Computed values

formula & case & method & remark & quadrupole coupling C_Q of ¹⁷O [MHz] & field-gradient asymmetry η \\
\hline
amorphous InGaZnO₄ quenched at 270 K/ps & O atom (bonded to 1 In, 1 Ga and 1 Zn; 3.43 Å from the defect) at an O vacancy holding one H (charge +1; as H on metal; the missing O was bonded to 1 In, 1 Ga and 2 Zn; nearest metals Ga at 1.9 Å, Zn at 2.0 Å, In at 2.1 Å, Zn at 2.6 Å and Ga at 3.5 Å) & r2SCAN & such values missed their lab check; a learned potential made the glass & 5.60 & 0.30 \\